DFT results

HSE06 predicts that the Pd4RhY5 (101) surface in P4/mmm (10.1 Å film) has an E_vac − EF of 3.5 eV.

Measurements on S3Sc2 (Fddd) find a band gap of 2.8 eV. DD-RSH-CAM predicts that S3Sc2 in C2/c has a calculated largest Eg near the Fermi energy of 2.275 eV and a calculated energy of the lowest unoccupied state relative to the highest occupied state of 2.275 eV.

r2SCAN+rVV10 gives CoHf3Sb2Ti3 in P-62m a formation enthalpy of -0.5 eV/atom.

HSE06 predicts that a neutral Au-site vacancy (4-fold site) in Au3Ba2PdZn4 in P-4m2 (30-atom cell) has a DOS near EF (about ±0.4 eV) of 0.399 states/eV per atom.

SevenNet-l3i5 (machine-learned potential) gives AuNVZr2 in P4/mmm a bulk modulus B of 141 GPa.

PBEsol gives a neutral Mn antisite on the Bi site in BiMnPd5 in P4/mmm (28-atom cell) a DOS near EF (about ±0.4 eV) of 0.598 states/eV per atom, a spin polarization near EF of 17.98 %, a total spin moment ms of the cell of 22.06 μ_B and a largest single-site spin moment (m_max) of 4.173 μ_B.

WC predicts that Al5InSb6 in Pm has a calculated E_gap of 0.9 eV.

r2SCAN predicts that a neutral B antisite on the Ni site in BNi6Sn2 in Fm-3m (36-atom cell) has a DOS near EF (about ±0.4 eV) of 0.549 states/eV per atom.

MACE-MPA-0 (machine-learned potential) predicts that C3Ca3Te in P-6m2 has a cell volume per atom of 20 Å³/atom.

PBEsol gives face-centered cubic Au a DOS near EF (about ±0.4 eV) of 0.285 states/eV per atom.

r2SCAN+D3(BJ) predicts that P substituting for Se in KBiSeTe in R3m (1 in 7) (remark: doubtful: the moment doesn't fit the electron count, so bands are partly filled on this k-mesh) has a calculated largest Eg near the Fermi energy of 1.398 eV and a calculated energy of the lowest unoccupied state relative to the highest occupied state of 0.000 eV.

HSE06 predicts that the neutral H interstitial in BiO6Ru3 in R3 (30-atom cell, from the pure elements) (remark: doubtful: it includes the strain energy of another functional's geometry) has an E_form of 0.3 eV.

PBEsol predicts that the IrMg3Y3Zn2 (10-10) surface in P-62m (6.2 Å film) has an E_vac − EF of 3.1 eV.

r2SCAN gives a Bi atom occupying a Ti lattice site in MoSi2-type PdTi2 (25% Bi) a DOS near EF (about ±0.4 eV) of 0.878 states/eV per atom.

HSE06 predicts that the FeIr2 (100) surface in C2/m (18.6 Å film) (remark: not the ground state; doubtful) has an E_vac − EF of 4.8 eV.

rMS-RPBEl gives a neutral S-site vacancy in Pt2S2Se4Ti in P-3m1 (36-atom cell) a DOS near EF (about ±0.4 eV) of 0.319 states/eV per atom.